Simulation summary

Formula; Symmetry; System; Method; Remark; Result
SnPb3; R3m, rhombohedral; -; DFT-PBE; -; lowest q = 0 optical phonon frequency ν_opt (minus sign if imaginary) 19.28 cm-1
AgCo6; P-3m1, trigonal; -; EAM (force field); -; "c44 51.93 GPa; Poisson's ratio from the Hill-averaged bulk and shear moduli 0.350; longitudinal wave velocity of the polycrystalline aggregate 5.106 km/s; transverse acoustic velocity v_T in polycrystalline form 2.456 km/s; Debye temperature derived from elastic moduli 358.1 K"
Ta2ScLaO8; P2, monoclinic; -; MACE-MPA-0 (machine-learned potential); without LO-TO splitting; highest Γ-point phonon frequency 784 cm-1
LaAgKCsCl6; F-43m, cubic; -; r2SCAN+rVV10; -; volume per atom 31.8 Å³/atom
Ta2O5; Pmmn, orthorhombic; -; DFT (LDA); -; E − E(I4/mmm) -187.3 meV/atom
BCT-ZnO; -; +2% uniaxial strain along [001], other dimensions held; DFT-PBE; -; lowest q = 0 optical phonon frequency ν_opt (minus sign if imaginary) 60.20 cm-1
LiNaClI; R3m, rhombohedral; at 0.5 GPa; CHGNet 0.3.0 (machine-learned potential); -; volume per atom 24.6 Å³/atom
ScAlN2; P4/mmm; +1.6% biaxial strain in the (100) plane; DFT-HSE06; -; calculated band-gap energy 1.78 eV